formula, symmetry, case, theory, remark, result, experimental value
monoclinic ordered Sr₁.₅Ca₁.₅Sn₅, C2, -, SevenNet-0 (machine-learned potential), -, transverse speed of sound in a polycrystal 1.071 km/s; elastic Debye temperature 115.5 K, -
monoclinic ordered In₀.₂₅Al₀.₇₅Sb, Cm, -, DFT-HSE06, -, calculated band gap 1.15 eV, -
NbPt₆Ni₂, -, "(100)-oriented film, thickness t ≈ 11 Å (ordered-cell indices), Ir substitution at the outermost Pt sites", DFT-PBEsol, -, work function 5.20 eV, -
tetragonal BaIrGe₃, I4mm, "Si-for-Ge substitution (4-fold site), substituted fraction x = 1/15", optB88-vdW, -, density of states within about 0.4 eV of the Fermi level 0.386 states/eV per atom, -
Si3C4, Imm2, "Ga substituting for Si (site 6 of 6), 8.33% Ga", BEEF-vdW, -, density of states within about 0.4 eV of the Fermi level 0.075 states/eV per atom, -
tetragonal Fe₅Pt₄Pd, P4/mmm, "(1 1 0) face, t_film = 7.6 Å", DFT-HSE06, "doubtful: the cells may be in different spin or electronic states, so their differences needn't come from the stated change", net moment 1.88 μB per atom, -
CoPt5, Cmmm, -, DFT-HSE06, -, density of states within about 0.2 eV of the Fermi level 0.491 states/eV per atom; spin polarisation near the Fermi level 1.53 %; largest spin moment on one atom 2.529 μB, -
tetragonal Y₂MnPt₃Si₄, P4̄m2, -, DFT-r2SCAN, -, density of states within about 0.4 eV of the Fermi level 0.495 states/eV per atom, -
monoclinic ZrSnTe₄, P2/m, "2D form, 2L", r²SCAN+D3(BJ)-ATM, -, work function 5.45 eV, -
monoclinic TiCr₂Te₂S₄, Cm, -, rVV10, -, density 4.417 g/cm³; mean distance to the nearest neighbour 2.437 Å; lattice constant a 13.67 Å; lattice constant b 3.424 Å; lattice constant c 9.379 Å; β of the conventional cell 113.5 °, -
Ta9VGe6, Amm2, "neutral Ta vacancy (next to 5 Ge, 8 Ta and 2 V), 32-atom cell, from the pure elements", DFT-PBEsol, -, defect formation energy 2.07 eV, -
monoclinic Co₃Ag₂Al, C2/m, "(1 0 0) face, t_film = 8.1 Å", SevenNet-0 (machine-learned potential), -, surface energy 1.58 J/m², -
Hf2IrCo2, P4/mbm, -, DFT-HSE06, doubtful: it includes the strain energy of another functional's geometry, energy of formation -0.29 eV per atom, -
hexagonal Ca₃SiO₅, P6₃mc, "neutral vacancy on the O sublattice (site 3 of 3), 36-site supercell", DFT-r2SCAN, -, calculated widest gap near the Fermi level 2.886 eV; calculated gap between filled and empty levels 2.886 eV, -
cubic Ag₃AsSe₄, P4̄3m, "Cl-for-Se substitution, substituted fraction x = 1/16", r²SCAN+SOC, -, density of states within about 0.4 eV of the Fermi level 0.347 states/eV per atom, -
monoclinic Y₂Hf₂N₃, C2/m, "(0 1 0) face, t_film = 6.7 Å", DFT-HSE06, -, calculated band gap 0.00 eV, -
monoclinic Ta₃Mo₈, C2/m, "(0 0 1) face, t_film = 11.9 Å", DFT-r2SCAN, -, work function 3.84 eV, -
triclinic In₂Te₃, P1, -, DFT (LDA), doubtful: it includes the strain energy of another functional's geometry, energy of formation -0.18 eV per atom, In2Te3 (F-43m): formation enthalpy = -47 kcal/mol (298 K)
triclinic BiTe₂Br₄, P1̄, "Se-for-Te substitution (site 2 of 2), substituted fraction x = 1/8", r²SCAN+rVV10, -, substitution energy 0.03 eV, -
orthorhombic MgAlGaGeN₄, Ima2, -, DFT-HSE06, -, calculated band gap 2.03 eV, -
Rb2ZrSb2, Ibam, -, PET-OMat-S (machine-learned potential), -, volume 44.8 Å³ per atom, -
TiMn2Ga3, Cmmm, "(100) surface, 7.6 Å film", PBEsol+DMFT, -, largest lasting moment of a d shell in the paramagnet 3.162 μB; largest instantaneous moment of a d shell 3.397 μB, -
rhombohedral RuCo₃Ni₃, R3m, -, SevenNet-0 (machine-learned potential), -, elastic constant C44 56.48 GPa; Poisson's ratio (Hill average) 0.371; longitudinal speed of sound in a polycrystal 5.772 km/s; transverse speed of sound in a polycrystal 2.614 km/s; elastic Debye temperature 389.8 K, -
tetragonal Ba₂MgZn₃Si₄, P4̄m2, "Pb-for-Si substitution (site 1 of 3), dopant: Pb, 25%", r²SCAN+SOC, -, density of states within about 0.4 eV of the Fermi level 0.182 states/eV per atom, -
rhombohedral Y₈As₄PSe₃, R3̄m, -, r²SCAN+rVV10, -, density of states within about 0.4 eV of the Fermi level 0.281 states/eV per atom, -
hexagonal CaVB₄, P6/mmm, "(112̄0) face, t_film = 7.6 Å", PET-MAD-S 1.6 (machine-learned potential), -, surface energy 2.11 J/m², -
rhombohedral Ga₅N₂P₂Sb, R3m, "(112̄0) face, t_film = 7.3 Å", r²SCAN+SOC, doubtful: it includes the strain energy of another functional's geometry, surface energy 0.28 J/m², -
orthorhombic ordered K₁.₇₅Na₀.₂₅O, Imm2, -, LMBJ, -, mean electron mass 0.65 electron masses, -
hexagonal VW₂CN₂, P6̄m2, "(112̄0) face, t_film = 8.5 Å", DFT-PBEsol, -, calculated band gap 0.00 eV, -
orthorhombic YMnB₄, Pbam, -, PBEsol+DMFT, -, largest lasting moment of a d shell in the paramagnet 0.696 μB; largest instantaneous moment of a d shell 1.968 μB, -
Hg4Mg8Te7SSe4, P3m1, -, AM05, doubtful: it includes the strain energy of another functional's geometry, energy of mixing from HgMg2S2Se and HgMg2Te2Se in the P3m1 structure 1.209 meV/atom, -
YScTa2O8, P2, -, DFT-PBEsol, -, energy of formation -3.31 eV per atom, -